Simulation summary

| Crystal | Case | Functional | Remark | Result |
|---|---|---|---|---|
| germanium-doped 3C-SiC (F-43m) with [Ge_C] = 7.6×10²⁰ cm⁻³ (1.56% of that sublattice) | periodic dopants in the neutral charge state, lattice vectors of the r2SCAN-relaxed undoped host, spin-orbit effects omitted | r²SCAN | not checked against measurements; the valence band edge is ill-defined | calculated ⟨E⟩ − E_v of the impurity band in the bandgap 0.34 eV; calculated lower edge of the impurity band (IB) in the bandgap relative to E_V 0.17 eV; calculated upper edge of the dopant-induced band in the gap with respect to the valence-band maximum 0.48 eV; occupancy of the in-gap impurity band 100 %; Ge character of the in-gap impurity band 23 %; in-gap IB weight on the NN atoms of Ge 16 % |
| GaAs:O (F-43m, N_O = 3.4×10²⁰ cm⁻³, 1.56% of As sites) | periodic dopants in the neutral charge state, lattice vectors of the r2SCAN-relaxed undoped host, spin-orbit effects omitted | r²SCAN | not checked against measurements | calculated ⟨E⟩ − E_v of the impurity band in the bandgap 0.79 eV; calculated lower edge of the impurity band (IB) in the bandgap relative to E_V 0.16 eV; calculated upper edge of the dopant-induced band in the gap with respect to the valence-band maximum 0.95 eV; occupancy of the in-gap impurity band 50 %; O character of the in-gap impurity band 7 %; in-gap IB weight on the NN atoms of O 33 % |